{"compound": "Cd-Ti-Al-Ga compound CdTiAlGa", "space_group": "Pmm2", "system": "superlattice period 2 + 2", "method": "DFT-PBEsol", "remark": "doubtful: differences from other cells or methods may come from unequal k-meshes, smearings or other settings", "shear modulus (Hill average) [GPa]": 63.65, "Young's modulus (Hill average) [GPa]": 159.1}
{"compound": "W-Pd-Cd compound WPd2Cd", "space_group": "R-3m", "method": "PET-OMAD-S (machine-learned potential)", "shear modulus (Hill average) [GPa]": 40.68, "Young's modulus (Hill average) [GPa]": 113.3, "elastic constant C11 [GPa]": 242.7, "elastic constant C12 [GPa]": 173.4, "elastic constant C13 [GPa]": 119.0, "elastic constant C33 [GPa]": 283.0}
{"compound": "Co-Pt compound Co3Pt", "space_group": "Pmmn", "method": "PET-OMat-S (machine-learned potential)", "shear modulus (Hill average) [GPa]": 88.79, "Young's modulus (Hill average) [GPa]": 210.6, "Poisson's ratio (Hill average)": 0.186, "longitudinal speed of sound in a polycrystal [km/s]": 4.247, "transverse speed of sound in a polycrystal [km/s]": 2.638, "elastic Debye temperature [K]": 377.1}
{"compound": "Cu2ScAlO4 (copper scandium aluminum oxide)", "space_group": "R-3m", "system": "superlattice period 1 + 1", "method": "BLYP", "shear modulus (Hill average) [GPa]": 52.17, "Young's modulus (Hill average) [GPa]": 138.2, "elastic constant C11 [GPa]": 192.1, "elastic constant C12 [GPa]": 66.10, "elastic constant C13 [GPa]": 82.80, "elastic constant C33 [GPa]": 410.1}
{"compound": "Ti6ZnSn", "space_group": "P4/mmm", "system": "1 + 1 superlattice", "method": "MACE-MPA-0 (machine-learned potential)", "shear modulus (Hill average) [GPa]": 36.87, "Young's modulus (Hill average) [GPa]": 98.84, "Poisson's ratio (Hill average)": 0.340}
{"compound": "Ti-Ni-Pt compound TiNi2Pt2", "space_group": "P2/m", "system": "superlattice period 1 + 1", "method": "EAM (force field)", "shear modulus (Hill average) [GPa]": 52.90, "Young's modulus (Hill average) [GPa]": 145.2, "Poisson's ratio (Hill average)": 0.373, "longitudinal speed of sound in a polycrystal [km/s]": 4.372, "transverse speed of sound in a polycrystal [km/s]": 1.969, "elastic Debye temperature [K]": 277.5}
{"compound": "CuAgO3 (copper silver oxide)", "space_group": "C2", "system": "superlattice period 1 + 1", "method": "MACE-MPA-0+D3(BJ) (machine-learned potential)", "shear modulus (Hill average) [GPa]": 32.01, "Young's modulus (Hill average) [GPa]": 84.68, "highest zone-centre vibration of the computed cell [cm⁻¹]": 516.0, "Poisson's ratio (Hill average)": 0.323, "longitudinal speed of sound in a polycrystal [km/s]": 4.394, "transverse speed of sound in a polycrystal [km/s]": 2.248}
{"compound": "Ag2AsPSe2", "space_group": "P2_1/m", "system": "superlattice period 1 + 1", "method": "PET-MAD-S 1.6 (machine-learned potential)", "shear modulus (Hill average) [GPa]": 9.36, "Young's modulus (Hill average) [GPa]": 26.28, "highest zone-centre vibration of the computed cell [cm⁻¹]": 396.2, "Poisson's ratio (Hill average)": 0.405, "longitudinal speed of sound in a polycrystal [km/s]": 3.266, "transverse speed of sound in a polycrystal [km/s]": 1.308}